First-principles data

compound, symmetry, system, method, result
In4AsP3, Amm2, -, r2SCAN+rVV10, "RMS atomic displacement (P, a axis, 298 K) 0.095 Å; √⟨u_b²⟩ of P at 298 K 0.098 Å; root-mean-square displacement of phosphorus along the c axis at 298 K 0.096 Å"
PdSi3P2, P1, conduction electrons, HSE06 with spin–orbit coupling, "Seebeck coefficient (1e+18 cm⁻³ doping, 600 K) -234 μV/K; Seebeck coefficient (1e+19 cm⁻³ doping, 600 K) -239 μV/K; Seebeck coefficient (1e+20 cm⁻³ doping, 600 K) -104 μV/K"
Zn2HfO4, C2/m, -, r2SCAN meta-GGA, "RMS atomic displacement (O, a axis, 298 K) 0.086 Å; √⟨u_b²⟩ of O at 298 K 0.076 Å; root-mean-square displacement of oxygen along the c axis at 298 K 0.084 Å"
Au2HfTe3, C2/m, -, HSE06 with spin–orbit coupling, "σ/τ (undoped, best-conducting axis, 600 K) 0.013 ×10¹⁸ per Ω m s; σ/τ (undoped, best-conducting axis, 900 K) 0.26 ×10¹⁸ per Ω m s; undoped conductivity-to-relaxation-time ratio in the second most conductive principal direction at 600 K 0.011 ×10¹⁸ per Ω m s; undoped conductivity-to-relaxation-time ratio in the second most conductive principal direction at 900 K 0.19 ×10¹⁸ per Ω m s; smallest principal value of intrinsic σ/τ at 600 K 0.0058 ×10¹⁸ per Ω m s; smallest principal value of intrinsic σ/τ at 900 K 0.11 ×10¹⁸ per Ω m s"